NaPdPt in Imma by DFT-r2SCAN → cell volume per atom 18 Å³ per atom
rhombohedral BiCr2AsO6 in R3 by r2SCAN+U → cell volume per atom 14 Å³ per atom
rhombohedral LuMn5Sb6 in R-3 by DFT-r2SCAN → cell volume per atom 23 Å³ per atom
monoclinic Nd2MgMo2O10 in P21/c by r2SCAN+rVV10 → cell volume per atom 12 Å³ per atom
Rb2CuInCl6 in Cc, no spin by HSEsol → cell volume per atom 26 Å³ per atom
tetragonal SrMnRuAs2 in P4/nmm by DFT-r2SCAN → cell volume per atom 21 Å³ per atom
AuCl in P42/ncm by r2SCAN+D4 → cell volume per atom 25 Å³ per atom
hexagonal Cr3Mn4C3 in P63mc, spin-unpolarized by DFT-PBE → cell volume per atom 9 Å³ per atom
NaCaVF5 in C2/m by r2SCAN+U → cell volume per atom 14 Å³ per atom
rhombohedral Tl2GeTeO6 in R3 by r2SCAN+rVV10 → cell volume per atom 16 Å³ per atom
Rh4Sn3Sb6Se3 in R3 by r2SCAN+rVV10 → cell volume per atom 24 Å³ per atom
trigonal Ca3As2 (calcium arsenide) in P-3m1 by r2SCAN+rVV10 → cell volume per atom 28 Å³ per atom
LaYNi4 in F-43m by DFT-r2SCAN → cell volume per atom 16 Å³ per atom
tetragonal Ba2VF6 in I4/mmm by r2SCAN+U → cell volume per atom 15 Å³ per atom
monoclinic Li4Zn2Fe3S7 in C2 by DFT-r2SCAN → cell volume per atom 18 Å³ per atom
tetragonal KNi4As3 in P4/mmm by DFT-r2SCAN → cell volume per atom 17 Å³ per atom